DFT results

orthorhombic CuMnSc<sub>2</sub>Si<sub>4</sub> [Amm2], biaxial ε<sub>∥</sub> = -2.4%, (001) plane | BEEF-vdW | volume 14.1 Å³ per atom
monoclinic Ag<sub>3</sub>Ir<sub>2</sub>Ni [C2/m] | PBEsol | density of states within about 0.2 eV of the Fermi level 1.238 states/eV per atom
tetragonal AuPt<sub>4</sub>Zn<sub>3</sub> [I4/mmm] | r2SCAN | formation energy -0.46 eV per atom
hexagonal GaSSeTl [P6<sub>3</sub>mc], under uniaxial strain of +2.4% in the [11-20] direction | rev-vdW-DF2 | energy relative to the unstrained cell 2.443 meV/atom | uniaxial stress, positive in tension 1.260 GPa
tetragonal Gd<sub>2</sub>MoO<sub>6</sub> [I-42m] | r2SCAN | formation energy -3.12 eV per atom
trigonal In<sub>2</sub>Pb<sub>2</sub>Po<sub>2</sub>S<sub>3</sub> [P-3m1] | HSE06 | calculated band gap 0.00 eV
orthorhombic As<sub>4</sub>HgMgSi<sub>2</sub> [Ama2] | PET-OMAD-S (machine-learned potential) | highest zone-centre vibration of the computed cell 447.4 cm⁻¹ | energy relative to the I-4 order 75.95 meV/atom
monoclinic As<sub>2</sub>B<sub>3</sub>InN<sub>2</sub> [Cm], at p = 3 GPa | OFR2 | volume 12.7 Å³ per atom